First-principles data

DFT-r2SCAN predicts that an In atom (bonded to 6 O; 3.22 Å from the defect) at an O vacancy holding one H (charge -1; as H on metal; the missing O was bonded to 1 In, 1 Ga and 1 Zn; nearest metals Zn at 1.5 Å, Ga at 2.0 Å, In at 2.8 Å, In at 3.2 Å and Ga at 3.3 Å) in non-crystalline InGaZnO₄ formed by cooling at 270 kelvin per picosecond (remark: such values missed their lab check, which had only other elements; a learned potential made the glass; it may ionize in a larger cell; metals trap two of the electrons, and in HSE06 such forms are almost never as stable as charge +1) has a ¹¹⁵In C_Q of 168 MHz and a quadrupolar asymmetry of 0.08.